Relaxed structures from a DFT study of Sc(MeCp)3 adsorbed on hydroxylated α-Al2O3(0001), with 15.3 bridging OH per nm²

They can include metastable forms and reference structures, such as a clean host or a free molecule. Learned potentials proposed many of the starting structures, and made any amorphous part.

A slab (Al49C18H42O84Sc), relaxed in r2SCAN+rVV10 with the first 35 atoms held:
194
Lattice="12.5758 0 0 -6.2879 10.891 0 0 0 31" pbc="T T F"
Al 0.001 0 5
Al 8.085 1.556 5
Al 3.594 3.112 5
Al -0.897 4.668 5
Al 7.187 6.224 5
Al 2.696 7.78 5
Al -1.796 9.335 5
O 11.002 0.59 5.137
O 1.299 1.069 5.137
O 3.871 1.453 5.137
O 6.511 2.146 5.137
O 9.383 2.625 5.137
O -0.621 3.009 5.137
O 2.019 3.702 5.137
O 4.892 4.181 5.137
O 7.464 4.565 5.137
O -2.472 5.258 5.137
O 0.401 5.737 5.137
O 2.972 6.121 5.137
O 5.612 6.814 5.137
O -4.091 7.293 5.137
O -1.519 7.677 5.137
O 1.121 8.369 5.137
O 3.994 8.848 5.137
O 6.565 9.233 5.137
O -3.37 9.925 5.137
O -0.498 10.404 5.137
O 2.074 10.789 5.137
Al 5.391 1.038 6.002
Al 0.899 2.594 6.002
Al 8.984 4.149 6.002
Al 4.492 5.705 6.002
Al 0.001 7.261 6.002
Al -4.49 8.817 6.002
Al 3.594 10.373 6.002
Al 2.696 0.519 6.281
Al 10.779 2.075 6.281
Al 6.289 3.631 6.281
Al 1.797 5.187 6.282
Al -2.694 6.742 6.28
Al 5.39 8.298 6.281
Al 0.899 9.854 6.281
O 4.276 0.065 7.28
O 6.789 0.559 7.277
O 9.597 0.932 7.278
O -0.218 1.621 7.281
O 2.297 2.116 7.279
O 5.105 2.489 7.279
O 7.867 3.178 7.278
O 10.382 3.671 7.277
O 0.615 4.045 7.28
O 3.376 4.732 7.283
O 5.889 5.226 7.279
O 8.699 5.601 7.278
O -1.113 6.289 7.28
O 1.399 6.782 7.28
O 4.207 7.156 7.28
O 6.97 7.844 7.28
O -3.092 8.337 7.277
O -0.283 8.712 7.28
O 2.478 9.399 7.281
O 4.991 9.894 7.277
O -4.775 10.267 7.277
Al 8.086 1.556 8.149
Al -1.795 9.333 8.15
Al 6.288 10.889 8.148
Al 3.594 3.109 8.154
Al -0.898 4.667 8.152
Al 7.187 6.221 8.15
Al 2.696 7.778 8.152
Al 5.386 1.037 8.611
Al 0.894 2.593 8.612
Al 8.98 4.15 8.611
Al 4.487 5.704 8.613
Al -0.002 7.261 8.613
Al -4.493 8.817 8.61
Al 3.589 10.374 8.611
O 8.358 0.118 9.464
O 11.183 0.474 9.47
O 1.113 0.96 9.46
O 3.867 1.676 9.463
O 6.692 2.033 9.465
O 9.193 2.517 9.456
O -0.624 3.233 9.466
O 2.199 3.587 9.475
O 4.702 4.075 9.469
O 7.46 4.789 9.463
O -2.288 5.151 9.462
O 0.214 5.633 9.471
O 2.971 6.344 9.468
O 5.793 6.701 9.47
O 8.296 7.188 9.467
O -1.52 7.898 9.466
O 1.304 8.256 9.472
O 3.806 8.745 9.468
O 6.56 9.453 9.458
O -3.182 9.81 9.46
O -0.683 10.298 9.466
Al 2.698 0.514 10.383
Al 10.773 2.072 10.393
Al 6.287 3.628 10.386
Al 1.797 5.184 10.389
Al -2.696 6.74 10.387
Al 5.39 8.298 10.382
Al 0.899 9.853 10.389
Al 12.562 0.017 10.715
Al 8.059 1.575 10.717
Al 3.568 3.126 10.731
Al -0.925 4.684 10.722
Al 7.161 6.241 10.722
Al 2.673 7.801 10.724
Al -1.817 9.354 10.72
O -4.757 10.42 11.545
O 6.936 0.443 11.61
O 9.595 1.109 11.575
O -0.412 1.544 11.608
O 2.441 1.992 11.61
H 0.333 2.17 11.612
O 5.113 2.652 11.566
O 7.659 3.098 11.622
O 10.502 3.562 11.574
H 8.418 3.707 11.637
O 0.614 4.217 11.585
O 3.17 4.651 11.635
O 6.038 5.11 11.613
O 8.702 5.77 11.569
O -1.324 6.205 11.637
O 1.555 6.665 11.621
O 4.216 7.33 11.574
O 6.768 7.768 11.628
O -2.944 8.223 11.61
H 7.526 8.378 11.627
O -0.278 8.876 11.572
O 2.273 9.322 11.633
O 5.157 9.781 11.625
O -2.219 10.873 11.624
H 4.819 0.6 11.652
H 3.929 5.258 11.654
H -0.574 6.823 11.656
H 3.019 9.945 11.657
H 7.338 0.171 12.438
H 2.803 1.688 12.446
H 6.441 4.814 12.433
H 1.979 6.374 12.432
H -2.547 7.942 12.438
H 5.596 9.461 12.417
H 9.719 1.426 12.473
H 5.29 2.886 12.476
H -1.828 3.334 12.476
H 0.753 4.552 12.47
H 8.866 6.027 12.476
H 4.377 7.613 12.474
H -0.119 9.156 12.473
H -4.54 10.591 12.463
H 0.472 0.811 13.563
H -0.36 2.905 13.809
H 10.829 0.62 13.958
H 6.622 8.601 14.257
C 0.901 0.627 14.538
C -1.172 2.704 14.491
C 10.676 1.493 14.574
H 5.12 9.455 14.61
H -1.543 5.633 14.767
H 2.088 2.477 14.876
C 6.105 9.202 15.014
C 1.715 1.532 15.249
C -1.698 3.61 15.448
C -5.674 10.418 15.374
C 9.708 1.647 15.594
C -1.256 5.026 15.631
H -0.169 5.108 15.72
H 8.99 0.901 15.904
H 5.948 8.564 15.885
C 9.816 2.956 16.1
C 1.977 0.975 16.523
H -1.7 5.474 16.521
Sc -0.453 1.565 16.583
C -4.995 10.635 16.6
H 9.228 3.372 16.905
H 2.605 1.407 17.286
H -4.993 9.952 17.436
H 1.153 4.467 18.22
H 9.693 1.482 18.549
H -1.575 3.832 18.458
C -1.137 2.86 18.617
C 10.754 1.629 18.671
C 0.244 2.617 18.843
H 2.301 3.242 18.768
C 11.71 0.616 18.917
C 1.309 3.66 18.94
H 5.217 10.451 19.015
C 0.392 1.234 19.059
H 1.328 0.728 19.236
H 1.316 4.117 19.934

A slab (Al49C18H42O84Sc), relaxed in r2SCAN+rVV10 with the first 35 atoms held:
194
Lattice="12.5758 0 0 -6.2879 10.891 0 0 0 31" pbc="T T F"
Al 0.001 0 5
Al 8.085 1.556 5
Al 3.594 3.112 5
Al -0.897 4.668 5
Al 7.187 6.224 5
Al 2.696 7.78 5
Al -1.796 9.335 5
O 11.002 0.59 5.137
O 1.299 1.069 5.137
O 3.871 1.453 5.137
O 6.511 2.146 5.137
O 9.383 2.625 5.137
O -0.621 3.009 5.137
O 2.019 3.702 5.137
O 4.892 4.181 5.137
O 7.464 4.565 5.137
O -2.472 5.258 5.137
O 0.401 5.737 5.137
O 2.972 6.121 5.137
O 5.612 6.814 5.137
O -4.091 7.293 5.137
O -1.519 7.677 5.137
O 1.121 8.369 5.137
O 3.994 8.848 5.137
O 6.565 9.233 5.137
O -3.37 9.925 5.137
O -0.498 10.404 5.137
O 2.074 10.789 5.137
Al 5.391 1.038 6.002
Al 0.899 2.594 6.002
Al 8.984 4.149 6.002
Al 4.492 5.705 6.002
Al 0.001 7.261 6.002
Al -4.49 8.817 6.002
Al 3.594 10.373 6.002
Al 2.696 0.519 6.281
Al 10.78 2.075 6.281
Al 6.289 3.631 6.281
Al 1.797 5.187 6.282
Al -2.694 6.742 6.281
Al 5.39 8.298 6.281
Al 0.899 9.854 6.281
O 4.276 0.065 7.279
O 6.79 0.559 7.278
O 9.598 0.932 7.278
O -0.217 1.621 7.281
O 2.297 2.116 7.278
O 5.106 2.489 7.279
O 7.868 3.177 7.279
O 10.383 3.671 7.278
O 0.615 4.045 7.28
O 3.376 4.732 7.283
O 5.89 5.226 7.279
O 8.699 5.6 7.278
O -1.113 6.289 7.28
O 1.4 6.782 7.28
O 4.208 7.156 7.28
O 6.97 7.843 7.28
O -3.091 8.337 7.277
O -0.282 8.712 7.28
O 2.479 9.4 7.282
O 4.992 9.894 7.277
O -4.775 10.267 7.277
Al -1.795 9.333 8.15
Al -6.287 10.889 8.148
Al 8.086 1.555 8.151
Al 3.595 3.109 8.154
Al -0.897 4.668 8.151
Al 7.188 6.221 8.151
Al 2.697 7.778 8.152
Al 5.388 1.037 8.611
Al 0.895 2.593 8.611
Al 8.981 4.149 8.612
Al 4.489 5.704 8.613
Al -0.001 7.262 8.612
Al -4.492 8.816 8.609
Al 3.59 10.374 8.612
O 8.361 0.119 9.467
O 11.184 0.474 9.471
O 1.114 0.959 9.458
O 3.868 1.676 9.461
O 6.694 2.033 9.466
O 9.195 2.516 9.46
O -0.622 3.233 9.467
O 2.199 3.588 9.474
O 4.703 4.075 9.47
O 7.461 4.788 9.464
O -2.287 5.152 9.461
O 0.215 5.634 9.469
O 2.972 6.344 9.468
O 5.795 6.7 9.47
O 8.297 7.188 9.467
O -1.519 7.897 9.466
O 1.306 8.256 9.473
O 3.808 8.745 9.469
O 6.561 9.452 9.458
O -3.181 9.81 9.459
O -0.681 10.298 9.465
Al 2.699 0.513 10.381
Al 10.776 2.072 10.394
Al 6.288 3.627 10.387
Al 1.798 5.184 10.387
Al -2.695 6.74 10.387
Al 5.391 8.297 10.384
Al 0.9 9.853 10.39
Al 12.563 0.015 10.715
Al 8.063 1.575 10.721
Al 3.569 3.125 10.73
Al -0.925 4.685 10.72
Al 7.162 6.241 10.723
Al 2.674 7.802 10.724
Al -1.816 9.354 10.719
O -4.755 10.418 11.543
O 6.938 0.443 11.612
O 9.6 1.108 11.583
O -0.408 1.545 11.605
O 2.44 1.992 11.602
H 0.338 2.17 11.6
O 5.114 2.65 11.565
O 7.661 3.098 11.624
O 10.504 3.563 11.575
H 8.418 3.709 11.638
O 0.615 4.223 11.587
O 3.17 4.649 11.636
O 6.038 5.11 11.613
O 8.704 5.77 11.569
O -1.323 6.205 11.637
O 1.557 6.665 11.622
O 4.217 7.329 11.574
O 6.768 7.767 11.629
O -2.943 8.223 11.61
H 7.526 8.379 11.628
O -0.277 8.876 11.572
O 2.274 9.321 11.633
O 5.159 9.78 11.627
O -2.22 10.873 11.622
H 4.817 0.601 11.653
H 3.93 5.256 11.655
H -0.573 6.825 11.655
H 3.021 9.943 11.661
H 7.337 0.168 12.44
H 2.784 1.693 12.448
H 6.438 4.815 12.434
H 1.987 6.375 12.431
H -2.546 7.941 12.437
H 5.599 9.462 12.421
H 9.734 1.423 12.48
H 5.29 2.876 12.477
H -1.819 3.342 12.477
H 0.744 4.589 12.462
H 8.869 6.026 12.476
H 4.377 7.613 12.474
H -0.12 9.155 12.474
H -4.529 10.597 12.457
H 0.616 0.973 13.506
H -0.232 3.036 13.694
H 10.992 0.762 14.078
H 6.92 8.794 14.348
C 1.137 0.846 14.443
C -0.972 2.867 14.46
H 2.307 2.734 14.587
H -1.297 5.798 14.632
C 10.897 1.659 14.67
H 5.433 9.645 14.752
C 1.994 1.798 15.034
C 6.445 9.426 15.106
C -5.333 10.67 15.347
C -1.398 3.812 15.427
C -0.939 5.234 15.5
H 0.153 5.312 15.494
C 10.041 1.854 15.78
H 6.352 8.831 16.017
H 9.361 1.123 16.194
C 10.192 3.186 16.215
C 2.389 1.301 16.298
H -1.303 5.73 16.4
C 1.743 0.062 16.493
Sc -0.046 1.856 16.544
H 3.075 1.778 16.98
H 9.686 3.636 17.056
H -4.45 10.309 17.355
H 1.699 4.839 17.845
H 2.895 3.664 18.401
H -1.009 4.211 18.403
C -0.543 3.252 18.568
C 1.914 4.09 18.611
H 10.309 1.854 18.744
C 0.857 3.034 18.672
C 11.374 2.019 18.754
C 1.046 1.666 18.945
C -0.211 1.029 18.958
H 2.002 1.18 19.058
H 5.897 10.868 19.131
H 1.986 4.621 19.565
